First-principles data

We ran ωB97M-V//ωB97X-D3(BJ) on the encounter complex in the gas-phase protolytic reaction of ScBr3 with H2O2 yielding Sc(OOH)Br2 and HBr (singlet) (remark: not checked against measurements) and found that its enthalpy change from the free reactants at 298 K is -115.2 kJ/mol.

When the gas-phase Sc(CH3)2Br···Al(CH3)3 adduct formed prior to ligand exchange to Sc(CH3)3 and Al(CH3)2Br (singlet) is calculated with ωB97M-V//ωB97X-D3(BJ) (remark: not checked against measurements), the enthalpy change from the free reactants at 298 K is -168.2 kJ/mol.

We ran PBE0-D3(BJ)//ωB97X-D3(BJ) on the gas-phase ReF6···TiCl4 adduct formed prior to ligand exchange to ReClF5 and TiCl3F (doublet) (remark: not checked against measurements; strong spin-orbit coupling is left out) and found that its enthalpy change from the free reactants at 298 K is -7.1 kJ/mol.

When the product complex for the gas-phase protonolysis reaction Hf(CH3O)3F + HF → Hf(CH3O)2F2 + CH3OH (singlet) is calculated with PBE0-D3(BJ)//ωB97X-D3(BJ) (remark: not checked against measurements), the enthalpy change from the free reactants at 298 K is -103.3 kJ/mol.

We ran ωB97M-V//ωB97X-D3(BJ) on the reactant complex of the gas-phase abstraction Ru(dmbd)(CO)3 + F → Ru(CH3C(CH2)C(CH2)CH2)(CO)3 + HF (doublet; dmbd: 2,3-dimethylbutadiene) (remark: not checked against measurements) and found that its enthalpy change from the free reactants at 298 K is -190.1 kJ/mol.

When the gas-phase complex formed between ZrF4 and (CH3)3CNH2 before protolysis releases HF and leaves Zr((CH3)3CNH)F3 (singlet) is calculated with PW6B95-D3(BJ)//ωB97X-D3(BJ) (remark: not checked against measurements), the enthalpy change from the free reactants at 298 K is -102.2 kJ/mol.

When an intermediate formed when TaH2F3 undergoes gas-phase ligand exchange with BH3 to yield TaH3F2 and BH2F (singlet, with both the old and the new bonds) is calculated with PBE0-D3(BJ)//ωB97X-D3(BJ) (remark: not checked against measurements), the enthalpy change from the free reactants at 298 K is -90.2 kJ/mol.

We ran PW6B95-D3(BJ)//ωB97X-D3(BJ) on the reactant complex of the gas-phase oxidative addition Mo(EtCp)2 + Si2H6 → Mo(EtCp)2(SiH3)2 (triplet) (remark: not checked against measurements) and found that its enthalpy change from the free reactants at 298 K is -18.1 kJ/mol.